DFT results

| Crystal | Symmetry | Case | Functional | Remark | Result |
|---|---|---|---|---|---|
| zinc blende HgSe | F-43m | Mn replacing Hg, 1 out of 16 | SCAN+rVV10 | doubtful: it includes the strain energy of another functional's geometry | energy of substitution -1.24 eV |
| (11-20)-oriented B<sub>3</sub>P<sub>2</sub>As surface | P3m1 | slab thickness = 6.5 Å | SCAN+rVV10 | - | valence band maximum below the vacuum level 5.87 eV |
| USSe | Pnma | - | DFT (r2SCAN) | - | maximum site-projected spin moment 1.926 μ_B |
| LuPt5As | P4/mmm | - | DFT (PBEsol) | - | density of states within about 0.4 eV of the Fermi energy 0.259 states/eV per atom |
| SrSe<sub>2</sub> | C2/c | P replacing Se, 1 out of 16 | BLYP | - | M<sub>tot</sub> per cell 1 μ_B; maximum site-projected spin moment 0.438 μ_B |
| LaGeI | P-3m1 | two-dimensional crystal, 1L nanosheet | SCAN+rVV10 | doubtful | density of states within about 0.2 eV of the Fermi energy 0.295 states/eV per atom |
| Zn<sub>4</sub>RuHf<sub>5</sub> | P4/mmm | - | WC | - | formation energy from the elements -0.32 eV per atom |
| ZnSn<sub>2</sub>O<sub>3</sub> | Pmn2<sub>1</sub> | - | rVV10 | - | lowest ω<sub>opt</sub>(Γ) (< 0 if imaginary) 22.05 1/cm |